First-principles data

rhombohedral Rb$_4$Ce$_3$ScSe$_8$ (space group R$\bar{3}$m) by r2SCAN+rVV10 -> saturation magnetisation μ_0M_s 0.069 T
monoclinic EuLu$_2$Te$_4$ (space group P2/m) by r2SCAN+rVV10 -> saturation magnetisation μ_0M_s 0.34 T, spin polarization at E$_F$ 94 %